Simulation summary

When the gas-phase ligand exchange GaH2(C2H5) + SiH4 → GaH3 + SiH3CH2CH3 is calculated with PW6B95-D3(BJ)//ωB97X-D3(BJ) (remark: not checked against measurements), the H(TS) − H(separated reactants) at 298 K on the singlet (S = 0) surface is 102.8 kJ/mol. We ran HSE06 hybrid DFT on an interstitial H atom complexed with Al incorporated on the Si sublattice in β-silicon nitride (P63/m) (net spin 1 μB at charge -1 and 0 μB at charge -2) (remark: one charge is never the lowest (negative U); it has rearranged away from the named sites; the pair isn't bound at some charges; one vibration describes it poorly; from an extrapolated curve; such barriers missed their lab check, and real ones can be far lower) and found that its classical thermal barrier for hole capture from the 1D configuration-coordinate model, starting charge state -2 is 0.60 eV. When gaseous OH (name: hydroxyl radical) is calculated with G0W0@ωB97X-D3(BJ)//ωB97X-D3(BJ) (remark: not checked against measurements), the ionization energy of occupied level 7, counted from the highest, degenerate levels grouped is 33.2 eV. When SiH4* dissociation into SiH3* and H* on the Si-terminated (112) surface of tetragonal MoSi2 with 4.8 preadsorbed Cl atoms per nm² (1.24 nm² cell) is calculated with harmonic transition-state theory on RPBE//rev-vdW-DF2 (remark: the saddle has no imaginary mode on a rigid slab; the reactant is unbound in this method, so this means little), the log₁₀ of the forward rate constant k_f (s⁻¹) at 200 °C is 4.0, the log₁₀ of the forward rate constant k_f (s⁻¹) at 300 °C is 5.2 and the log₁₀ of the forward rate constant k_f (s⁻¹) at 400 °C is 6.0. When an interstitial H atom complexed with a N-on-B antisite defect in h-boron nitride (at the measured lattice, charge +1, atom: B with 3 N at 1.43 to 1.47 Å, 2.5 Å from the defect) is calculated with r2SCAN ΔSCF (remark: such values missed their lab check, which had only other elements), the E_B(B 1s) − E_B(B 1s, perfect crystal) is 1.35 eV, the initial-state contribution to the B 1s core-level shift relative to the perfect crystal is 1.36 eV and the final-state contribution to the B 1s core-level shift relative to the perfect crystal is -0.01 eV. When diffusion of the interstitial F along the Σ5 (310)[001] symmetric tilt grain boundary in CsCl-type NiAl is calculated with r2SCAN meta-GGA (remark: not checked against measurements), the segregation energy relative to the same defect in bulk NiAl (negative = favourable) is -2.26 eV. When a C atom (in C12H29N3Ta; bonded to 3 H and C; one of 7 alike) of the adsorbed product of the step O-H* + Ta(NtBu)(NEt2)3 → O-Ta(NtBu)(NEt2)2* + HNEt2 on hydroxylated monoclinic HfO2(001), with 7.6 bridging OH per nm² (coverage 0.95 per nm²) is calculated with PBEsol ΔSCF on r2SCAN+rVV10 geometries (remark: not checked against measurements; the product may have lower forms), the core-level C 1s binding-energy shift (relative to C bonded to 3 H and C in gaseous Ta(NtBu)(NEt2)3, C-C 1.53 Å) is -0.21 eV. When Si incorporated on the Zn sublattice complexed with Cu incorporated on the Zn sublattice in zinc oxide (charge +2, spin 1/2, about C1 symmetry, nucleus: O with 4 Zn at 1.96 to 1.98 Å, 4.88 Å from the atom with the most spin) is calculated with HSE06 hybrid DFT, the smallest-magnitude principal value of the ¹⁷O hyperfine tensor is -0.68 MHz, the oxygen-17 hyperfine interaction tensor eigenvalue with the middle absolute value is -0.71 MHz, the oxygen-17 hyperfine interaction tensor eigenvalue farthest from zero is -2.56 MHz and the core spin-polarisation contribution to A_iso(¹⁷O) is 0.45 MHz. We ran LAK ΔSCF on r2SCAN geometries on an O atom (of a hydroxyl; neighbours In at 2.14 Å (which has 5 O), In at 2.27 Å (6 O), In at 2.42 Å (6 O); H at 1.015 Å; 1.02 Å from the defect) at interstitial H (charge +1; as a hydroxyl; nearest metals In at 2.5 Å, In at 2.6 Å, In at 2.7 Å, In at 2.8 Å and In at 2.9 Å) in amorphous In2O3 (a-In2O3) (remark: a learned potential made the glass; without the cell's charged background, about 0.2 eV higher per unit of positive charge) and found that its core-electron binding energy shift ΔCEBE of O 1s from the O mean in the defect-free film is 1.83 eV. When CH4(a) → CH3(a) + H(a) on the Ir(100) facet is calculated with rev-vdW-DF2 (remark: this method missed its lab check), the activation energy from the adsorbed reactant is 0.36 eV and the energy of the activated complex relative to the reactant in the gas phase is 0.21 eV. When an In atom (bonded to 6 O; 2.68 Å from the defect) (the lower in shift of 2 such) at interstitial H (charge +1; as a hydroxyl; nearest metals In at 2.6 Å, In at 2.7 Å, In at 2.7 Å, In at 3.0 Å and In at 3.1 Å) in amorphous In-Ga-Zn oxide (In:Ga:Zn = 4:1:1) is calculated with r2SCAN meta-GGA (remark: not checked against measurements; a learned potential made the glass; without the cell's charged background, about 0.2 eV higher per unit of positive charge; with the core hole its sign may differ), the initial-state In 1s core-level binding energy shift relative to the In average in the defect-free film is -0.14 eV and the In 1s BE shift (initial state only, same atom, defective minus pristine) is 0.41 eV. We ran r2SCAN meta-GGA on a free-standing 0.84 nm thick (11-20) film of Pd2Al3 (P-3m1) (4 atomic layers) (remark: not checked against measurements) and found that its per-atom excess energy E_exc vs. bulk (0 K) is 0.351 eV/atom and its excess energy normalized by the nominal surface area at 0 K is 1.49 J/m². When a Zn atom (bonded to 4 O at 1.88 to 2.03 Å) in amorphous mixed oxide of indium, gallium and zinc in the atomic proportions 2:1:3 (defect-free, quenched sample 5) is calculated with HSE06 on r2SCAN geometries (remark: such values missed their lab check; a learned potential made the glass), the zinc-67 quadrupolar coupling C_Q is 32.1 MHz. We ran rev-vdW-DF2 on a SnSSe (S-Sn-Se from the bottom) on PtSe2 bilayer sliding from AbC AcB to AbC BaC stacking (sites lettered from the bottom, anions in capitals, strained to a common lattice) (remark: not checked against measurements; rough, as the gap is nearly or fully closed) and found that its electrostatic potential step change (top − bottom, in vacuum) is -248.1 mV and its 2D ferroelectric polarization (half the magnitude of the out-of-plane dipole change per area on switching) is 1.098 pC/m. We ran r2SCAN+rVV10 on the band of the C-C stretch of CH3 bonded to C (the 3rd highest in wavenumber of 3 such; 2 modes per cell) at the reacting site after the step O-H* + Mo(NtBu)2(NMe2)2 → O-Mo(NtBu)2(NMe2)* + HNMe2 on α-cristobalite SiO2(101) with a single-silanol density of 4.9 nm⁻² (1.6 nm² cell) (remark: not checked against measurements; the product may have lower forms) and found that its infrared intensity I_⊥ (per cell, field perpendicular to the surface plane) is 0.4 km/mol. When a Ga atom (neighbours O at 1.85, 1.91 and 1.92 Å; nearest metal Zn at 2.86 Å; 1.73 Å from the defect) with the most spin in its sphere at an O vacancy with two H 2.3 and 2.4 Å away (charge +1; as H2; the missing O was bonded to 3 Ga; the metals nearest to the vacant site are Ga at 1.7 Å, Ga at 2.6 Å, Ga at 2.8 Å, Ga at 2.9 Å and Ga at 3.4 Å) in amorphous ternary oxide containing gallium and zinc in a mole ratio of 5 to 1 is calculated with LAK on r2SCAN geometries (remark: a learned potential made the glass; this form is never the stable one in HSE06), the s-projected atomic spin population (PAW sphere) is 0.207 electrons, the p spin population ρ_p inside the atom's PAW sphere is 0.133 electrons and the spin-up minus spin-down d occupation in the atom's PAW sphere is -0.005 electrons.